- CoB in Cmcm: DFT-r2SCAN B0 321 GPa
- La2Rh3Ge in R-3m: MACE-MPA-0 (machine-learned potential) B0 126 GPa